DFT (r2SCAN) run on an O vacancy with added 2 F near the interface of SiO2 on Si0.75Ge0.25(001) strained to Si, 0.4 Å into the amorphous SiO2 from interface 1 (remark: one site in one model; one charge is only metastable; the same calculation in HSE06 missed its lab check) finished: trap energy ET − EV for the +2/0 transition, with respect to the Si0.75Ge0.25 valence band = -0.90 eV